Computed values

According to r2SCAN, La2O3 (P-3m1, #164) (A-type structure, in tension along [10-10], other stresses relaxed) has a d(La–O) of the most stretched bond at tensile strain ε = 0% of 2.726 Å, a d(La–O) of the most stretched bond at tensile strain ε = 1% of 2.769 Å, a d(La–O) of the most stretched bond at tensile strain ε = 2.5% of 2.836 Å, a d(La–O) of the most stretched bond at tensile strain ε = 5% of 2.953 Å, a d(La–O) of the most stretched bond at tensile strain ε = 7.5% of 3.071 Å and a d(La–O) of the most stretched bond at tensile strain ε = 10% of 3.191 Å.